With SevenNet-l3i5+D3(BJ) (machine-learned potential), we obtain for a 2D slab of MoV2WO10 (P-4) (1L nanosheet) an energy of cleavage of 0.73 J m-2. Calculations on Se-site S in MgSc2Se4 (magnesium scandium selenide) (I4_1/amd) (sublattice concentration 1/16) with DFT (PBEsol) yield a length of lattice vector a of 7.824 angstrom, a cell parameter along the c axis of 11.04 angstrom, a mean dopant–neighbour distance over the 4 closest atoms of 2.554 angstrom and a volume change per atom of -0.894 %. Calculations on orthorhombic MgSiN2 (Pna21) with PET-OMat-S+D3(BJ) (machine-learned potential) yield a volume per atom of 10.6 Å³ per atom. With DFT (PBEsol), we obtain for the (11-20) facet of NbP (niobium phosphide) (P-6m2) (slab thickness = 9.9 Å) a work function φ of 4.09 eV.